| crystal | case | functional | remark | result |
|---|---|---|---|---|
| bare W(110) slab | P atom (bonded to 3 H, and to W of the surface) of intact adsorbed PH3, adsorbed at a surface density of 0.88 × 10¹⁴ per cm² | r²SCAN ΔSCF on r²SCAN+rVV10 geometries | not checked against measurements; at best metastable, as a reacted form is lower | core-level P 2p3/2 binding-energy shift (relative to P bonded to 3 H in gaseous PH3, after adding the adsorbate-free surface's work function) -1.49 eV; initial-state part of the P 2p3/2 shift (relative to P bonded to 3 H in gaseous PH3, after adding the adsorbate-free surface's work function) 1.76 eV; final-state (screening) part of the P 2p3/2 shift (relative to P bonded to 3 H in gaseous PH3, after adding the adsorbate-free surface's work function) -3.25 eV |
| OH-terminated amorphous HfO2 (6.7 OH nm⁻²) | P atom (in C4H10O3P; bonded to 3 O and C) of reacted BuPO3H2 (split into C4H10O3P (on Hf) and H (on O)), adsorbed at a surface density of 0.42 × 10¹⁴ per cm² | PBEsol ΔSCF on r²SCAN+rVV10 geometries | not checked against measurements; one small patch, and a learned potential made the glass; other products may be lower | core-level P 2p3/2 binding-energy shift (relative to P bonded to 3 O and C in gaseous BuPO3H2) -1.76 eV |